Calculated properties

* Sc<sub>2</sub>Ir<sub>5</sub>Sn [Pbam, orthorhombic]: r²SCAN incompressibility 228 GPa